gaseous AlH(OEt), name: ethoxohydridoaluminium | CCSD(T)//ωB97X-D3(BJ) (remark: not checked against measurements) | vertical ionization energy: 7.61 eV | adiabatic ionization energy: 6.72 eV | vertical electron affinity: 0.83 eV | adiabatic electron affinity: 1.21 eV | anion vertical detachment energy: 1.55 eV